Simulation summary

Crystal & Symmetry & Theory & Result \\
\hline
intermetallic TiNi5Zn4 & No. 123 & DFT-r2SCAN & magnetic moment 0.0 μB/atom \\
Ag1 As2 In3 S2 & No. 115 & r²SCAN+rVV10 & hole mass (in the ab plane) 0.55 m_e; hole mass (along c) 0.85 m_e \\